DFT results

DFT (LDA) predicts that NbMo [Cmmm] has an electronic density of states near the Fermi level (within about 0.2 eV) of 0.604 states/eV per atom and an average band velocity magnitude at EF of 7.979 10⁵ m/s.